First-principles data

## a-InZnO (In:Zn = 1:2), O atom (bonded to 3 Zn; 2.74 Å from the defect) at an O vacancy with two H 4.3 Å away (charge 0; as two H on metals; the missing O was bonded to 4 In; the metals nearest to the vacant site are In at 2.2 Å, In at 2.7 Å, In at 2.7 Å, In at 2.9 Å and Zn at 3.0 Å)
LAK on r2SCAN geometries results
remark: such values missed their lab check; a learned potential made the glass; includes a lasting rearrangement of the glass
oxygen-17 quadrupolar coupling C_Q: 4.20 MHz

## rhombohedral LaAlO3 [R-3c], Al-site Mg (MgAl), net spin 2 μB at charge +1 and 1 μB at charge 0
DD-r2SCAN results
remark: from an extrapolated curve; such values missed their lab check
structural relaxation energy of the q = +1 state from the atomic positions of the q = 0 state: 0.88 eV
SHR in charge state +1, from the geometry of charge state 0: 24

## O vacancy with 2 N in place of 2 O beside it near the interface of orthorhombic Hf0.5Zr0.5O2(100) on amorphous Al2O3, 0.7 Å into the amorphous Al2O3 from interface 1
TASK results
remark: one site in one model; the same calculation in HSE06 missed its lab check
Fermi energy, from the orthorhombic Hf0.5Zr0.5O2 VBM, at which charge states +2 and 0 are equally stable: 1.78 eV
Fermi energy, from the orthorhombic Hf0.5Zr0.5O2 VBM, at which charge states 0 and -1 are equally stable: 5.01 eV

## In-Ga-Zn oxide (amorphous, 1:1:4 metal atomic ratio), O atom (bonded to 4 Zn at 1.93 to 1.97 Å), defect-free, quenched sample 6
LAK on r2SCAN geometries results
remark: such values missed their lab check; a learned potential made the glass
oxygen-17 quadrupolar coupling C_Q: -2.43 MHz

## hafnon (HfSiO4), P–Si defect pair (PSi–SiHf), in its lowest form at each charge
DFT-HSE06 results
remark: the supercell may bias an open shell's anisotropy; a charge isn't stable at this strain; not checked against measurements
ε(+1/0) − E_VBM at -2% biaxial (001) strain: 5.748 eV

## formation of SiH* and iPr-amd* from SiHN(C(CH3)(NCH(CH3)2))(CH(CH3)2)* on the CoSi2(110) surface terminated by Co and Si atoms, iPr-amd: N,N'-diisopropylacetamidinate
RPBE//rev-vdW-DF2 results
remark: the barrier may be too low, as DFT didn't follow the whole path
energy barrier for the surface reaction from the adsorbed initial state: 0.33 eV

## oxygen interstitial near the heterointerface of an amorphous HfO2 film on amorphous InGaZnO4, 5.9 Å into the amorphous InGaZnO4 from interface 2, bonded to 1 In + 1 O + 1 Zn at charge 0, bonded to 1 Ga + 1 In + 1 Zn at charge -2
DFT-HSE06 results
remark: one site in one model; its depth differs with its charge
net spin magnetic moment in charge state -2: 0.00 μB
distance from the O atom to its nearest bonded neighbor, Ga, in the -2 charge state: 1.891 Å
IAO partial charge on O (charge state -2): -0.96 e

## the reaction Al(CH3CH(CH2)CH3)3(g) + 1/4 [CuCl]4(g) → Cu(s) + Al(CH3CH(CH2)CH3)2Cl(g) + CH3C(CH2)CH3(g) + 1/2 H2(g)
rev-vdW-DF2 results
remark: this method missed its lab check, putting depositions too far uphill
reaction energy (electronic): -0.64 eV
Gibbs free energy of reaction at 200 °C and 1 bar partial pressure of each gas: -1.65 eV
Gibbs free energy of reaction at 300 °C and 1 bar partial pressure of each gas: -1.83 eV
Gibbs free energy of reaction at 400 °C and 1 bar partial pressure of each gas: -2.02 eV

## Cd-doped AlSb (F-43m, 5.4×10²⁰ cm⁻³, 3.12% of Al sites substituted), periodic array of neutral dopants, at the undoped r2SCAN+rVV10 lattice, no spin-orbit coupling
HSE06 on r2SCAN geometries results
remark: not checked against measurements
host-core-aligned shift of the valence band maximum (VBM) with doping: 0.122 eV
band-unfolding weight of the VBM state: 92 %
Cd share of the VB edge: 2.3 %
dopant-induced CB edge shift (host-core reference): 0.046 eV
Bloch character retained by the conduction band edge: 98 %
fraction of the conduction band edge state on cadmium: 0.8 %

## gas-phase dissociation SbH2(SMe)⁺ → SbH2 + SMe⁺ (rearranged)
ωB97M-V//ωB97X-D3(BJ) results
remark: not checked against measurements
dissociation energy (T = 0 K): 1.66 eV

## the gas-phase dissociative ionization e⁻ + Cu(acac)(thf) → Cu(acac)⁺ + THF + 2 e⁻, acac: acetylacetonato, thf: tetrahydrofuran
B2GP-PLYP-D3(BJ)//ωB97X-D3(BJ) results
remark: not checked against measurements; the double hybrid and the other functionals disagree
minimum energy thermochemically required for the reaction at 0 K: 9.36 eV

## bare β-Si3N4(0001), C atom (in C6H14NSi; bonded to 2 H and C, and to Si of the surface; C-C 1.54 Å, C-surface Si 1.89 Å) of reacted SiH3(NiPr2) (split into C6H14NSi (on N and Si), H (on Si) and 2 × H (on N)), coverage 0.67 per nm²
PBEsol ΔSCF on r2SCAN+rVV10 geometries results
remark: not checked against measurements; the surface is metastable, as it has a lower form; other products may be lower
ΔBE(C 1s) vs. C bonded to 3 H and C in SiH3(NiPr2)(g): -0.90 eV

## TaCl* → Ta* + Cl* on Al-terminated Al3Ta(110) with 2.9 I/nm² precoverage, 1.4 nm² cell
harmonic transition-state theory on r2SCAN+rVV10//rev-vdW-DF2 results
remark: the same calculation in rev-vdW-DF2 missed its lab check on clean surfaces' barriers; an adsorbed state may be short-lived
log10 k_fwd (s⁻¹) at 200 °C: 7.8
log10 k_fwd (s⁻¹) at 300 °C: 8.6
log10 k_fwd (s⁻¹) at 400 °C: 9.1
log10 of the reverse rate constant in s⁻¹ at 300 °C, per site at unit coverages: 10.4

## (2×2)-O/Ru(0001) (0.25 ML, hcp hollow), surface Ru atom (bonded to 9 Ru, and to N of the adsorbate; 1.2 Å below the adsorbate-free surface's top heavy atom) beside intact adsorbed (3-aminopropyl)triethoxysilane, coverage 0.57 per nm²
r2SCAN ΔSCF on r2SCAN+rVV10 geometries results
remark: its lab check passed, but had no case like this
Ru 3d5/2 core-level binding energy relative to EF (calibrated against one experimental peak): 279.68 eV
Ru 3d5/2 chemical shift referenced to the substrate's own Ru 3d5/2 line: -0.31 eV
initial-state contribution to the Ru 3d5/2 core-level shift relative to the substrate peak: -0.28 eV
final-state (screening) contribution to the Ru 3d5/2 binding energy shift from the substrate line: -0.03 eV

## non-crystalline ZrO2 layer over a non-crystalline Al2O3 underlayer, O atom (bonded to 1 Al at 1.82 Å and 2 Zr at 2.09 to 2.11 Å; 0.2 Å from the defect's centre; at the interface) at an O vacancy (charge +1; spin moment 1 μB; 0.1 Å into the amorphous Al2O3 from the interface) in a stack
PBEsol ΔSCF on HSE06 geometries results
remark: atoms' shifts narrowly missed their lab check; one small model of the interface; atoms move off their sites; the defect has rebonded away from its first site
oxygen 1s chemical shift excluding final-state screening, referred to the average photoemission line inside the amorphous ZrO2 film without the defect: 0.43 eV
final-state relaxation component of the oxygen 1s photoemission shift from the average line inside the amorphous ZrO2 before the defect is introduced: 0.28 eV

## bare monoclinic HfO2(001), surface Hf atom (bonded to 5 O and H, and to C of the adsorbate; 0.8 Å below the adsorbate-free surface's top heavy atom) beside intact adsorbed ZnEt2, coverage 0.95 per nm²
r2SCAN+rVV10 results
remark: the surface is metastable, as it has a lower form
shortest Hf–O bond length: 1.95 Å
largest bond length d(Hf–O): 2.25 Å
bonded Hf–H distance: 2.26 Å
Hf(surface)-C(adsorbate) bond distance: 2.90 Å